Crystal  System  Method  Remark  0 K thermochemical threshold energy [eV]
gas-phase dissociative ionization e⁻ + InCl2(NHtBu) → InCl2⁺ + NHtBu + 2 e⁻  -  r²SCAN-D4//ωB97X-D3(BJ)  not checked against measurements  10.71
gas-phase dissociative electron attachment e⁻ + Ti(MeCp)I3 → Ti(MeCp)I2⁻ + I  -  ωB97M-V//ωB97X-D3(BJ)  not checked against measurements; far from the other functionals  -0.12
gas-phase dissociative electron attachment e⁻ + InMe(SiMe3) → InMe⁻ + SiMe3  -  r²SCAN-D4//ωB97X-D3(BJ)  not checked against measurements  0.79
gas-phase dissociative ionization e⁻ + Y(tBu)Cl2 → YCl2 + tBu⁺ + 2 e⁻  -  r²SCAN-D4//ωB97X-D3(BJ)  not checked against measurements  9.10
gas-phase dissociative attachment (e + VO₂(OH) → OH + VO₂⁻)  -  ωB97M-V//ωB97X-D3(BJ)  not checked against measurements; unsure, as CCSD(T) disagrees  2.53
gas-phase ion-pair formation e⁻ + SiH2=NH → SiHNH⁺ (rearranged) + H⁻ + e⁻  parent molecule: silanimine  ωB97M-V//ωB97X-D3(BJ)  not checked against measurements  8.42
the gas-phase dissociative electron attachment e⁻ + InMe2(NiPr2) → InMe2 + NiPr2⁻  -  PBE0-D3(BJ)//ωB97X-D3(BJ)  not checked against measurements  1.87
the gas-phase dissociative ionization e⁻ + Rh(Me-amd)(CO)2 → Rh(Me-amd)(CO) + CO⁺ + 2 e⁻  Me-amd: N,N'-dimethylacetamidinato  ωB97M-V//ωB97X-D3(BJ)  not checked against measurements  16.22